Ta2Nb3VN6 (P-6m2), substitutional Pb impurity at the Nb site (site 2 of 2), 1-in-12 replacement | r2SCAN+SOC | substitutional energy: 7.3 eV